Computed values

Compound, Space group, Case, Method, Remark, ¹⁷⁷Hf Fermi contact hyperfine interaction [MHz], ¹⁷⁷Hf anisotropic hyperfine parameter b (A∥ = a + 2b) [MHz]
baddeleyite-type hafnium(IV) oxide, -, "O-site vacancy next to a Mg substitutional on Hf, charge -1, spin 1/2, on the O site with 3 Hf at a mean 2.08 Å, about C1 symmetry, nucleus: Hf with 7 O at 2.05 to 2.25 Å, 3.38 Å from the atom with the most spin", PBEsol on HSE06 geometries, "hardly checked against measurements for such a metal; the orbital term is left out, and may be large; the isotropic part lacks core polarization", 21.7, 0.46
monoclinic HfZrO4 (hafnium zirconate), #7, "N substitutional on O, polar orthorhombic phase, Hf and Zr in alternate (001) planes, charge +2, spin 1/2, on the O site with 2 Hf and 1 Zr at a mean 2.11 Å, about C1 symmetry, nucleus: Hf with 7 O at 2.07 to 2.28 Å, 3.1 Å from the atom with the most spin", DFT-HSE06, the isotropic part lacks core polarization, 21.2, 2.38